SrAlGaB2O7 (R3) by HSE06 (remark: doubtful: it includes the strain energy of another functional's geometry) → alloy formation enthalpy from the R32 parent compounds SrGa2B2O7 and SrAl2B2O7 -1.405 meV per atom